Simulation summary

Q: What does DFT (r2SCAN) give for AgPdAl3 (P3m1)?
A: The crystallographic density Dx is 5.870 g/cm³, the mean NN distance is 2.529 Å, the average distance between Ag and its 11 nearest neighbours is 2.765 Å and the average distance between Pd and its 11 nearest neighbours is 2.709 Å.